Computed values

When an O atom (bonded to 1 In, 1 Ga and 1 Zn; to 2 In, 1 Ga and 1 Zn without the defect; 3.70 Å from the defect) at interstitial H (charge -1; as a hydroxyl; nearest metals Ga at 2.4 Å, In at 2.6 Å, Ga at 2.7 Å, Ga at 2.9 Å and Zn at 3.1 Å) in amorphous InGaZnO4 (cooled at 3 K/ps) is calculated with HSE06 on r2SCAN geometries (remark: such values missed their lab check; a learned potential made the glass; metals trap two of the electrons, and in HSE06 such forms are almost never as stable as charge +1), the quadrupole coupling C_Q of ¹⁷O is -3.29 MHz.